Formula, System, Method, Remark, Binding energy E_b of the hafnium 4f7/2 level with respect to the vacuum level of the surface without adsorbates (calibrated to one measured line) [eV]
fluorine-terminated m-HfO2(001) with a bridging F density of 7.6 nm⁻², "surface Hf atom (bonded to 4 O and 2 F, and to Br of the adsorbate; 1.1 Å below the adsorbate-free surface's top heavy atom) beside intact adsorbed HBr, 0.95 nm⁻² coverage", PBEsol ΔSCF on r2SCAN+rVV10 geometries, "its lab check passed, but had no case like this; one of several forms of this termination; the surface is metastable, as it has a lower form; its calibration, in a metal, may not carry over; at best metastable, as a reacted form is lower; less sure for a transition metal in a compound", 22.34